{"compound": "adsorbed AlF on Mo(321)", "method": "optB88-vdW//rev-vdW-DF2", "remark": "the same calculation in rev-vdW-DF2 missed its lab check on binding energies", "harmonic free energy of adsorption at 10 Pa (200 °C) [eV]": -1.81, "harmonic free energy of adsorption at 10 Pa (300 °C) [eV]": -1.59, "harmonic free energy of adsorption at 10 Pa (400 °C) [eV]": -1.36}